First-principles data

r2SCAN+rVV10 gives the reaction BH3(g) → BH2* + H* (dissociative adsorption) at neighbouring atoms of two dimers in one row (bare Si and bare Si) on H-terminated Si(001)-(2×1) except at the reaction site (surface supercell of 2.36 nm²) a change in the product's energy relative to the separated reactants on including ZPE of 0.08 eV.